With GGA-PBEsol, we obtain for BiInS3 (001) (space group Pnma) (13.0 Å slab) an ionization energy of 5.89 eV.
With HISS+SOC, we obtain for the (11-20) surface of Cs3GaF6 (space group R-3) (10.1 Å film) (remark: doubtful: the cells may differ in a second way, such as a distortion that only some of them made, so their differences needn't come from the stated change) an electron affinity of 1.29 eV.
Calculations on Co substituting for Si in beta-ZrSi (space group Cmcm) (1 in 12) with r2SCAN meta-GGA yield a substitution energy of 1.36 eV.
With r2SCAN meta-GGA, we obtain for IrNiSi (001) (space group P4/nmm) (11.9 Å slab) a calculated band gap of 0.00 eV.
With vdW-DF2, we obtain for a (10-10) thin film of SrLa2Cu6 (approximately 13 Å in thickness, {11-20}-oriented with respect to the parent hexagonal axes) a density of states within about 0.2 eV of the Fermi level of 0.778 states/eV per atom.
Calculations on Ba2CuZn (space group R3m) with HSE06 hybrid DFT yield a density of states within about 0.2 eV of the Fermi level of 0.725 states/eV per atom and a mean Fermi velocity of 4.673 10⁵ m/s.
With MS1, we obtain for the Cu_i^0 defect in MgZrSi2O7 (space group C2) (pure-element reservoirs, 33-atom supercell) (remark: doubtful: it includes the strain energy of another functional's geometry) a formation energy of 4.76 eV.
With rev-vdW-DF2, we obtain for a neutral Zr-on-Ir antisite in Zr4IrGa (space group P4/mcc) (24-atom cell, from the pure elements) (remark: doubtful: it includes the strain energy of another functional's geometry) a formation energy of 2.84 eV.
Calculations on the Mn_Nb defect in rhombohedral potassium niobate (1 of 7 replaced) with r2SCAN meta-GGA yield a substitution energy of 6.35 eV.
With HSE03, we obtain for TiTa4Mo5 (110) (space group P4/mmm) (9.0 Å slab) (remark: doubtful: it includes the strain energy of another functional's geometry) a surface energy of 2.76 J/m².
Calculations on the Br_Te defect in Ca2TeCl2 (space group P-3m1) (1 of 6 replaced) with GGA-PBEsol (remark: doubtful) yield a net spin moment of the cell of 1 μB.
Calculations on a sheet of BiSb3Se4Te2 (space group Cm) (1 layer) with HSE06@PBE yield a calculated band gap of 1.35 eV.